compound & symmetry & method & average volume per atom [A^3/atom] \\
\hline
Ta₂Nb₂Ir₅ & Immm & DFT-PBEsol & 15.6 \\
ordered Al₀.₅Ga₁.₅Se₂Te₀.₅S₀.₅ & Pm & PET-OMat-S+D3(BJ) (machine-learned potential) & 27.4 \\
KRb5Br6 & Cm & DFT (LDA) & 36.5 \\
Y₃NiIn₃Sn₂ & P6̄2m & DFT (r2SCAN) & 23.8 \\